Simulation summary

Formula & System & Theory & Remark & Vertical level above valence band of monoclinic HfO2 (charge +1 to 0) [eV] & Relaxation energy after the vertical transition (charge +1 to 0) [eV] & Vertical level above valence band of monoclinic HfO2 (charge 0 to +1) [eV] & Relaxation energy after the vertical transition (charge 0 to +1) [eV] & Mass-weighted displacement ΔQ between the charge states (+1/0) [amu^½ Å] \\
\hline
C on Hf's site near the interface of monoclinic HfO2(001) on amorphous SiO2 & 0.4 Å from interface 2 on the m-HfO$_{2}$ side, 7-fold O-coordinated site & hybrid DFT (HSE06) & one site in one model; a metastable level; includes a wider rearrangement of the stack; this method missed its lab check & 2.56 & 1.54 & 0.12 & 0.90 & 3.1 \\